Task: estimate the r²SCAN result for orthorhombic Ti4InAlN2 in Pmmn, No. 59.
Answer: mass per unit volume 5.48 g/cm^3, energy relative to competing phases 9 meV atom⁻¹, cohesive energy of the solid 5.53 eV/atom and D(EF) 0.48 per eV per atom

Task: estimate the r²SCAN result for triclinic Zn2Sn3Ta2O13 in P-1, No. 2.
Answer: mass per unit volume 7.42 g/cm^3, energy relative to competing phases 53 meV atom⁻¹ and cohesive energy of the solid 5.49 eV/atom

Task: estimate the r²SCAN result for Zn27Se26 in F-43m.
Answer: mass per unit volume 5.27 g/cm^3, energy relative to competing phases 46 meV atom⁻¹ and cohesive energy of the solid 2.78 eV/atom

Q: What does r²SCAN give for an orthorhombic MoO2(011) slab in Pnma, No. 62?
A: The Ead (intact H2, r2SCAN) is -0.38 eV.

Q: What does r²SCAN give for the (10-14) surface of FeWN2 in P63/mmc?
A: The surface energy per unit area is 2.4 J/m².

Q: What does r²SCAN give for an orthorhombic LaWN3(114) slab in Pca2_1, No. 29 (remark: may be polar)?
A: The surface energy per unit area is 1.6 J/m².

Q: What does r²SCAN give for triclinic Mg9PdSi10P20 in P1, No. 1?
A: The incompressibility is 69 GPa.

Task: estimate the the study of adsorption in HSE06 (starting from r2SCAN's structures) result for a trigonal Ti4Ta3Hg2B12(0001) slab in P-3m1, No. 164.
Answer: energy of oxygen adsorption with the Heyd–Scuseria–Ernzerhof (HSE06) functional 2.53 eV